{"formula": "LiMgInO3", "sg": "Imm2", "xc": "PET-OMat-S (machine-learned potential)", "bulk modulus [GPa]": 123}
{"formula": "rhombohedral KHCl₂", "sg": "R3̄m, rhombohedral", "xc": "DFT-LDA", "bulk modulus [GPa]": 16}